Computed values

With PBEsol, we obtain for KVHFBr2 (Pmmm) (on the lattice of KVHFCl2) a density of states within about 0.2 eV of the Fermi level of 0.469 states/eV per atom, a spin polarisation near the Fermi level of 100 % and a largest spin moment on one atom of 1.779 μB. With PBEsol, we obtain for rhombohedral WSiC2 (R3m) (-0.8% uniaxial strain parallel to [1-100]) a density of states within about 0.2 eV of the Fermi level of 0.413 states/eV per atom, a mean Fermi velocity of 3.428 10⁵ m/s, an energy relative to the unstrained cell of 0.864 meV/atom and a uniaxial stress, positive in tension of -2.856 GPa.